First-principles data

* Na2KB3O6 (P2_1/c, #14): DFT (r2SCAN) static dielectric constant ε_0 7
* RbSO4F (P-1): r2SCAN+rVV10 static dielectric constant ε_0 5
* CaLi2SiO4 (Pmc2_1, #26): DFT (r2SCAN) static dielectric constant ε_0 10
* Na2SrPb2Te4 (R-3m): DFT (r2SCAN) static dielectric constant ε_0 32
* CsNbMoO6 (cesium niobium molybdenum oxide) (P4_1, #76): DFT (r2SCAN) static dielectric constant ε_0 115
* NaSbB6O12 (P-3, #147): r2SCAN+rVV10 static dielectric constant ε_0 4
* NaCoC4O4 (P-43m): DFT (r2SCAN) static dielectric constant ε_0 3
* Cs2GeO3 (Cmcm, #63): DFT (r2SCAN) static dielectric constant ε_0 8
* TlAcSnCl6 (thallium actinium tin chloride) (P3, #143): r2SCAN+rVV10 static dielectric constant ε_0 17
* TiGeO4 (P2/c, #13): DFT (r2SCAN) static dielectric constant ε_0 32
* Ba2Bi4GeS10 (P42/mbc): r2SCAN+rVV10 static dielectric constant ε_0 22
* RhBr3 (C2/m): r2SCAN+rVV10 static dielectric constant ε_0 7
* Hg2Si2O5 (C2, #5): hybrid DFT (HSE06) static dielectric constant ε_0 6
* Ga3O7P (R3m, #160): DFT (r2SCAN) static dielectric constant ε_0 9
* Pb3CN2S2 (Cmc2_1, #36): r2SCAN+rVV10 static dielectric constant ε_0 62
* Zr2MoO12P2 (Pbcn, #60): DFT (r2SCAN) static dielectric constant ε_0 9